Q: What does DFT-r2SCAN give for a (11-20)-oriented surface of Ga3AlP2Sb2 (No. 160) (6.1 Å film)?
A: The ionization potential (IP) is 5.21 eV.

Task: estimate the MACE-MPA-0 (machine-learned potential) result for CaYSeS (No. 160) (remark: without LO-TO splitting).
Answer: highest phonon wavenumber at q = 0 (without LO–TO splitting) 242 cm⁻¹

Task: estimate the DFT-PBEsol result for a (100)-oriented surface of Cs2VOF5 (No. 107) (12.4 Å film).
Answer: EA 4.84 eV

Q: What does DFT-PBEsol give for Hg5BiTe6 (No. 1) (close pair)?
A: The shortest Bi–Bi distance is 4.438 Å.

Q: What does DFT-HSE06 give for a 2D form of Sc4C2F3?
A: The DOS within ~0.4 eV of EF is 0.253 states/eV per atom.

Q: What does WC give for the (010) surface of Y2Rh2In (Immm) (8.7 Å film)?
A: The DOS within ~0.2 eV of EF is 0.739 states/eV per atom.

Task: estimate the vdW-DF-cx result for Pb substituting for Ga in BaSr2GaO4F (I4/mcm) (1 in 4) (remark: doubtful).
Answer: calculated maximum gap around the Fermi energy 1.800 eV

Task: estimate the SevenNet-l3i5 (machine-learned potential) result for Ta2Nb2Ru (No. 139).
Answer: frequency of the lowest Γ-point optical mode (negative values denote imaginary frequencies) 64.51 cm⁻¹